DFT results

Formula  Symmetry  System  Method  ρ(300 K) [micro-ohm cm]
ZrTaC₂  No. 129  2/2 SL  PBEsol  22.2
ZrNbCN  No. 156  -  PBEsol  20.5
WTaGe₂Si₂  No. 99  -  PBEsol  16.6
MoP  No. 187  -  r2SCAN  11.1
cubic Laves phase SrPd₂  No. 227  -  PBEsol  23.9
cubic Laves phase LaPt₂  -  -  r2SCAN  27.1
TaMo  P4/mmm  3 + 3 superlattice  PBEsol  7.0
WVC₂  No. 164  -  PBEsol  28.5